Computed values

HfAuCu4 (F-43m), at 8 GPa | PET-OMat-S (machine-learned potential) | lowest optical-branch frequency at the BZ center (negative for an imaginary mode): 108.3 cm⁻¹